{"compound": "Pd2MnSn", "space_group": "Fm-3m", "method": "optB86b-vdW", "formation enthalpy [eV per atom]": -0.38}
{"compound": "higher manganese silicide Mn15Si26", "method": "RPBE", "a [Å]": 5.522, "lattice constant c [Å]": 65.372, "experimental value": "a = 5.525 Å (298 K)"}